First-principles data

| Formula | Case | Functional | Remark | Result |
|---|---|---|---|---|
| a-In–Ga–Zn–O with cation ratio In:Ga:Zn = 3:1:1 | Ga atom (bonded to 4 O; 3.29 Å from the defect) at an O vacancy (charge +2; the missing O was bonded to 2 In and 1 Ga; nearest metals Ga at 1.7 Å, In at 2.1 Å, In at 2.3 Å, In at 3.2 Å and Ga at 3.3 Å) | r²SCAN | not checked against measurements; a learned potential made the glass; without the cell's charged background, about 0.2 eV higher per unit of positive charge; with the core hole its sign may differ | Ga 1s binding energy shift in the initial-state approximation, relative to the Ga mean in the pristine film 0.51 eV; Ga 1s binding energy shift without final-state effects, relative to the same atom in the absence of the defect -0.07 eV |
| beta-Si3N4 | aluminum substitutional on silicon adjacent to a magnesium substitutional on silicon, charge 0, spin 1/2, about C1 symmetry, nucleus: N with 3 Si at 1.72 to 1.73 Å, 2.74 Å from the atom with the most spin | r2SCAN on HSE06 geometries | - | ¹⁴N NQCC -2.11 MHz; Voronoi atomic spin population ρ 0.036 electrons |
| amorphous Ga-Zn mixed oxide with a molar Ga-to-Zn ratio of 1:2 | O atom (neighbours Zn at 1.88 Å (which has 2 O), Zn at 1.99 Å (4 O), Zn at 2.10 Å (5 O), Zn at 2.13 Å (4 O); 2.88 Å from the defect) at an O vacancy holding one H (charge 0; as H on metal; the missing O was bonded to 2 Ga and 1 Zn; nearest metals Zn at 1.6 Å, Ga at 1.9 Å, Ga at 2.1 Å, Zn at 3.1 Å and Zn at 3.5 Å) | r²SCAN | not checked against measurements; a learned potential made the glass; this form is never the stable one in HSE06 | A_iso(¹⁷O) -24.3 MHz; oxygen-17 principal hyperfine parameter A of smallest magnitude -12.8 MHz; intermediate-magnitude principal value of the ¹⁷O hyperfine tensor -13.0 MHz; principal value of A(¹⁷O) with the largest magnitude -47.0 MHz |
| Er-doped monoclinic HfO2 (P21/c) with Er on 6.25% of cation sites and charge-compensating vacancies on 1.56% of O sites | clamped to the polar phase's (111) plane at +2% biaxial strain, in its own lowest orientation, one quasi-random Hf30Er2O63 cell | PBEsol | not checked against measurements | energy relative to the polar orthorhombic Pca2_1 film -9.7 meV per formula unit |